Nb$_{3}$P$_{2}$Te$_{2}$ (R$\bar{3}$m, no. 166); r²SCAN+rVV10; highest plasma frequency of any direction 3.67 eV; difference between the highest and the lowest plasma frequency 2.40 eV
YCCl (C2/m); DFT (PBE); highest plasma frequency of any direction 5.03 eV; root-mean-square Fermi velocity 6.70 10⁵ m/s; resistivity times mean free path 26.1 10⁻¹⁶ Ω m²; resistivity times mean free path, along the best axis 14.2 10⁻¹⁶ Ω m²; spin polarisation of the current, negative for the minority spin 0.0 %; mean plasma frequency within the layers 4.47 eV
NiIr$_{5}$ (P$\bar{6}$m2, no. 187); r²SCAN+rVV10; highest plasma frequency of any direction 8.16 eV; difference between the highest and the lowest plasma frequency 3.17 eV
KZn2As2 (P-3m1); r²SCAN+rVV10; highest plasma frequency of any direction 3.71 eV; difference between the highest and the lowest plasma frequency 2.61 eV
PdIn$_{2}$ (I4/mcm, no. 140); r²SCAN+rVV10; highest plasma frequency of any direction 7.05 eV; difference between the highest and the lowest plasma frequency 1.19 eV
Ni$_{6}$HgIn$_{5}$ (Pmmm, no. 47); r²SCAN+rVV10; highest plasma frequency of any direction 7.33 eV; difference between the highest and the lowest plasma frequency 4.26 eV
Ta$_{4}$BC$_{3}$ (Cmcm, no. 63); r²SCAN+rVV10; highest plasma frequency of any direction 5.91 eV; difference between the highest and the lowest plasma frequency 3.84 eV
CsLa$_{2}$GeCl$_{2}$ (P$\bar{3}$m1, no. 164); r²SCAN+rVV10; highest plasma frequency of any direction 3.28 eV; ratio of the middle to the lowest plasma frequency 3.6